First-principles data

- Na7Al3O8 (P-1): DD-RSH-CAM theoretical DD-RSH-CAM Eg(min. direct) − Eg(fundamental) 0.03 eV